Computed values

| Compound | Space group | System | Functional | Remark | Surface energy [J/m2] | observed |
|---|---|---|---|---|---|---|
| Ni₄Pd₂Fe(100) | C2/m | d_slab = 12.7 Å | DFT (PBEsol) | - | 2.19 | - |
| ReSTe | F-43m | (001) surface, 5.0 Å film | DFT-LDA | doubtful: it includes the strain energy of another functional's geometry | 0.86 | - |
| ilmenite-type magnesium metatitanate(0001) | - | d_slab = 18.7 Å | rigid-ion Morse (force field) | - | 2.23 | - |
| WNi | P4/mmm | (110) surface, 11.3 Å film | DFT (PBEsol) | - | 3.07 | - |
| rock-salt hafnium mononitride(001) | - | d_slab = 18.2 Å | DFT (PBE) | - | 1.42 | - |
| corundum-type indium sesquioxide(0001) | - | d_slab = 9.7 Å | SevenNet-0+D3(BJ) (machine-learned potential) | - | 1.27 | - |
| titanium monosilicide (TiSi) | Cmmm | (010) facet, d_slab = 4.1 Å | DFT (PBEsol) | - | 1.26 | - |
| SrGeTeS₆(112̄0) | P312 | d_slab = 6.3 Å | DFT (r2SCAN) | doubtful: it includes the strain energy of another functional's geometry | -0.24 | - |
| BeZnSe2 | I-42d | (110) surface, 5.8 Å film | DFT (PBE) | - | 0.41 | - |
| GeSi2C2Sn | P3m1 | (11-20) surface, 3.5 Å film | PET-MAD-S 1.6 (machine-learned potential) | - | 0.93 | - |
| Sn₃CGe₂(112̄0) | P3m1 | d_slab = 6.1 Å | PET-MAD-S 1.6 (machine-learned potential) | - | 0.53 | - |
| VTiO₄(100) | P4̄2₁m | d_slab = 4.6 Å | DFT (PBEsol) | - | 0.83 | - |
| orthorhombic tridymite (silicon dioxide) | C222₁ | (110) facet, d_slab = 13.0 Å | SevenNet-0+D3(BJ) (machine-learned potential) | - | 1.70 | SiO2 (amorphous): mean surface energy 0.259 J/m² (296 K, surface in air, HF solution calorimetry) |
| indium sulphide (In₂S₃) | R3̄c | (0001) facet, d_slab = 11.7 Å | DFT (PBEsol) | - | 0.19 | - |
| NiCoSi₂(010) | Pmc2₁ | d_slab = 17.3 Å | DFT-LDA | doubtful: it includes the strain energy of another functional's geometry | 3.65 | - |
| SnFe₃(110) | Fm3̄m | d_slab = 8.4 Å | DFT (r2SCAN) | doubtful: it includes the strain energy of another functional's geometry | 1.27 | - |
| monoclinic copper germanium sulfide(010) | - | d_slab = 11.3 Å | r²SCAN+D3(BJ)-ATM | - | 0.62 | - |
| rutile-type tungsten dioxide(100) | - | d_slab = 12.5 Å | DFT (PBE) | - | 1.49 | - |
| ordered Cd₀.₅Hg₀.₅S₀.₅Te₀.₅(112̄0) | P3m1 | d_slab = 8.7 Å | PET-OMAD-S (machine-learned potential) | - | 0.14 | - |
| Al₂NiRu(110) | P4/mmm | d_slab = 4.2 Å | DFT (PBEsol) | - | 2.32 | - |
| CoVSi(100) | Pnma | d_slab = 8.9 Å | PET-MAD-S 1.6 (machine-learned potential) | - | 3.49 | - |
| Heusler MnRh2Ge | Fm-3m | (110) surface, 6.4 Å film | DFT (PBEsol) | - | 1.66 | - |
| YTeF(112̄0) | R3̄m | d_slab = 8.2 Å | DFT (PBEsol) | - | 0.45 | - |
| rutile germanium oxide(001) | P4₂/mnm | d_slab = 7.2 Å | SevenNet-l3i5 (machine-learned potential) | - | 1.93 | - |